[DFT (LDA)] (1 1 0)-oriented orthorhombic Ni1 Rh3 surface (Pmmm), 6.5 Å film (remark: doubtful: it includes the strain energy of another functional's geometry): surface energy = 2.70 J/m2
[HSE12s] Pt2NiCu3 (C2/m), (100) surface, 15.6 Å film (remark: doubtful: it includes the strain energy of another functional's geometry): surface energy = 1.75 J/m2